At the r2SCAN meta-GGA level, the Ba3ZnO4(11-20) surface (R-3c, rhombohedral) shows a surface formation energy of 0.75 J/m^2. At the r2SCAN meta-GGA level, the LaMnRhSi2(001) surface (I-4m2, tetragonal) shows a surface formation energy of 1.62 J/m^2. At the r2SCAN+DMFT at 600 K with a fixed double counting level, TaNiPt2 (I4/mmm, tetragonal) (double counting: fixed, bands: r2scan, kelvin: 600) shows a relative DMFT spectral weight of the magnetic ions at the poorer gap edge (taken as 0 for no gap or a gap set by a wide band) of 0.00 %. According to r2SCAN meta-GGA, HfFeGe (P-62m, hexagonal) has a heat of formation of -0.54 eV/atom. At the DFT (PBEsol) level, Ti3NbIn2N2 (P3m1, trigonal) shows a heat of formation of -1.10 eV/atom. According to r2SCAN meta-GGA, Fe4Co8Ga3Ge (R-3m, rhombohedral) has a mass per unit volume of 8.87 g cm⁻³, a decomposition energy (negative if stable) of -1 meV per atom, an energy of cohesion of 4.55 eV/atom and a density of states at the Fermi level of 0.26 per eV per atom. According to PBEsol+DMFT at 600 K with a fixed double counting, paramagnetic, Ti2SnC MAX phase (P63/mmc) has an energy gap from paramagnetic DMFT of 0.0 eV, a mass enhancement m*/m from DFT+DMFT of 1.14, a DMFT-calculated electronic heat capacity coefficient per f.u. of 4.7 mJ/(mol K²), a maximum instantaneous local moment along a single axis (DMFT) of 1.58 μB and a largest dynamically screened local magnetic moment along a single axis in the paramagnetic phase (DMFT) of 0.07 μB. According to derived from diffusion Monte Carlo on cohesion (with LDA's fixed nodes) and from the RPA on formation and cohesion (on r2SCAN's orbitals), Sr5Si2N6 (C2/c, monoclinic) has a RPA underestimate of E_coh of 0.17 eV/atom. According to r2SCAN meta-GGA, the omega-phase Zr(20-21) surface has a surface formation energy of 1.84 J/m^2. In experiments on Zr (α (hcp), P63/mmc), the mean surface energy is 1.9 J/m². According to OFR2, Au2TiAl (Fm-3m) has a heat of formation of -0.45 eV/atom. According to r2SCAN+rVV10, wurtzite HgS (P63mc) has a compression modulus of 62 GPa. As measured, HgS (cinnabar) has a bulk modulus of 19.4 GPa (isothermal, powder XRD). At the r2SCAN meta-GGA level, the TaNbTc2(211) surface (Fm-3m, cubic) shows a work function Φ of 3.85 eV.